DFT results

Co4Ge5 [P2_1/m, monoclinic] was studied in r²SCAN, where its nearest-neighbour bond length d(Co–Ge) equals 2.27 Å.
C12H12CuN10O2 [P2_1/c, monoclinic] was studied in r2SCAN+rVV10, where its nearest-neighbour bond length d(O–H) equals 0.98 Å, its nearest-neighbour bond length d(C–H) equals 1.08 Å, its shortest N–N bond length equals 1.31 Å, its nearest-neighbour bond length d(C–N) equals 1.33 Å and its nearest-neighbour bond length d(Cu–N) equals 2.00 Å.
Within r2SCAN+U+rVV10, Ca2PbFeCl8 [P2/m, monoclinic] is found to have a nearest-neighbour bond length d(Fe–Cl) of 2.48 Å, a nearest-neighbour bond length d(Ca–Cl) of 2.72 Å and a nearest-neighbour bond length d(Pb–Cl) of 2.84 Å.
Within r2SCAN+rVV10, Ca2Mg(NO3)6·12H2O [R-3, rhombohedral] is found to have a nearest-neighbour bond length d(H–O) of 0.97 Å, a nearest-neighbour bond length d(N–O) of 1.23 Å, a nearest-neighbour bond length d(Mg–O) of 2.07 Å and a nearest-neighbour bond length d(Ca–O) of 2.42 Å.
La3NiGa3Ge2 [P-62m, hexagonal] was studied in r²SCAN, where its nearest-neighbour bond length d(Ni–Ga) equals 2.69 Å, its nearest-neighbour bond length d(La–Ni) equals 2.90 Å and its nearest-neighbour bond length d(Ga–Ge) equals 2.95 Å.
Within r2SCAN+rVV10, TlCdSF [R-3m, rhombohedral] is found to have a nearest-neighbour bond length d(Tl–F) of 2.44 Å and a nearest-neighbour bond length d(Cd–S) of 2.51 Å.
Within r²SCAN, Sr2Ir2Al [C2/c, monoclinic] is found to have a nearest-neighbour bond length d(Ir–Al) of 2.54 Å and a nearest-neighbour bond length d(Sr–Ir) of 3.11 Å.
Within r²SCAN, Sc2Ir3Zn [P-3m1, trigonal] is found to have a nearest-neighbour bond length d(Sc–Ir) of 2.64 Å and a nearest-neighbour bond length d(Ir–Zn) of 2.70 Å.
Ba2AmS6 [P4_2/nmc, tetragonal] was studied in r2SCAN+rVV10, where its shortest S–S bond length equals 2.07 Å, its nearest-neighbour bond length d(Am–S) equals 2.73 Å and its nearest-neighbour bond length d(Ba–S) equals 3.24 Å.
Within r2SCAN+U, Ba4SrPu3O12 [C2/m, monoclinic] is found to have a nearest-neighbour bond length d(Pu–O) of 2.03 Å, a nearest-neighbour bond length d(Sr–O) of 2.39 Å and a nearest-neighbour bond length d(Ba–O) of 2.79 Å.
KSrCu2Cl6 [P-1] was studied in r2SCAN+U+rVV10, where its nearest-neighbour bond length d(Cu–Cl) equals 2.19 Å, its nearest-neighbour bond length d(Sr–Cl) equals 2.87 Å and its nearest-neighbour bond length d(K–Cl) equals 3.05 Å.
Within r2SCAN+U, RaMoO3 [P4/mmm, tetragonal] is found to have a nearest-neighbour bond length d(Mo–O) of 2.01 Å and a nearest-neighbour bond length d(Ra–O) of 2.90 Å.